Simulation summary

Crystal & System & Theory & Remark & Isotropic hyperfine constant a_iso of ¹³⁹La [MHz] & Anisotropic ¹³⁹La hyperfine coupling constant b (A∥ = a + 2b) [MHz] \\
\hline
hexagonal lanthanum oxide & Ge_La, charge -2, spin 1/2, about C1 symmetry, nucleus: La with 7 O at 2.34 to 2.88 Å and 1 Ge at 3.25 Å, 3.25 Å from the atom with the most spin & PBEsol on HSE06 geometries & this charge is never the stable one; the isotropic part lacks core polarization & -5.65 & 1.01 \\